First-principles data

Within DD-PBE0 on HSE06 geometries, a copper dopant on a zirconium site in monoclinic ZrO2 (charge 0, spin 1/2, about C1 symmetry, nucleus: Zr with 7 O at 2.08 to 2.18 Å, 2.08 Å from the atom with the most spin) (remark: hardly checked against measurements for such a metal; the isotropic part lacks core polarization) is found to have a ⁹¹Zr anisotropic hyperfine coupling constant b (A∥ = a + 2b) of -0.46 MHz. The hydrogen interstitial paired with a vacancy on the aluminum sublattice in 2H-AlN (charge 0, spin 1, about Cs symmetry, nucleus: Al with 4 N at 1.87 to 1.89 Å, 1.87 Å from the atom with the most spin, mean of 2 alike, the higher in isotropic coupling's size of 2 such) was studied in HSE06 (remark: the isotropic part lacks core polarization), where its a_iso(²⁷Al) equals -13.9 MHz and its ²⁷Al dipolar hyperfine coupling b (A∥ = a_iso + 2b) equals 0.62 MHz. the gas-phase dissociation Si2H5(NiPr2) → SiH3SiHN(CH(CH3)2)2 + H (parent molecule: (diisopropylamino)disilane) was studied in B2GP-PLYP-D3(BJ)//ωB97X-D3(BJ) (remark: not checked against measurements), where its energy required to break the bond at T = 0 K equals 3.52 eV. the reaction Co(CH3CH(CH3)NCHCHNC(CH3)CH3)* → Co* + CH3CH(CH3)NCHCHNC(CH3)CH3* on Al/Co-terminated CoAl(110) was studied in harmonic transition-state theory on RPBE//rev-vdW-DF2 (remark: may include the slab's own magnetism; the program warned about an electronic state; the saddle has no imaginary mode on a rigid slab), where its log10 of the reverse rate coefficient in s⁻¹ per surface site at 300 °C, for unit coverages of the reacting species equals 2.6.